With r2SCAN+rVV10, we obtain for an unsupported 2-cation-layer (001) slab cleaved from ferroelectric o-ZrO2 (Pca21) (polar axis ∥ c, 1×2 cell (53 Å²), 1 O²⁻ per cell adsorbed on the (+) face and as many removed from the (−) face, signs from as-cut P) (remark: not checked against measurements; the film left that phase as it relaxed, and what it became depends on the search) a surface excess energy per unit area relative to the parent crystal, averaged over both sides of 1.610 J m-2, an energy with respect to the bulk monoclinic (P21/c) phase of 1375.7 meV per cation and an electron potential energy in vacuum outside the positive polar surface minus that outside the negative one of 0.28 eV. With LC-ωPBE-D3(BJ)/SMD//B3LYP-D4, we obtain for the aqueous oxidation of the Si-Si bond of Si(SiH3)F2-SiH3 (a cluster model of silicon) by H2SO5 (3 further explicit waters, etchant at 1 mol/L, its parts already together, multistep oxidation) (remark: this method missed its lab check; a structure keeps a stray imaginary mode) a Gibbs free energy of association of the separated reactants into the reactant complex at 25 °C of 19.1 kJ mol⁻¹. Calculations on Co(CH3N(CH2)CH2CH2N(CH3)CH3) adsorbed on Co/Si-terminated CoSi(100) with rev-vdW-DF2 yield a minimum adsorbate–surface Co–Si distance of 2.19 Å, a shortest Co(adsorbate)–Co(surface) bond length of 2.56 Å, a minimum adsorbate–surface C–Co distance of 1.97 Å, a r_max(Co–N), adsorbate-internal bonds of 2.19 Å, a r_max(C–N), adsorbate-internal bonds of 1.50 Å and a C-C bond length of the adsorbed species of 1.51 Å. Calculations on a slab model of the tetragonal HfO2 (112) surface (P42/nmc, free-standing, 8 cation layers) (indices for (a, b, c) = (3.6, 3.6, 5.2) Å, 1 HF(ads) per 36 Å² on each side) with r2SCAN+rVV10 (remark: not checked against measurements; it may have no barrier to the lower form; sensitive to the arrangement of H; only metastable; the k-mesh can miss a band edge) yield an electron affinity from the bulk CBM, averaged over both surfaces of 3.56 eV.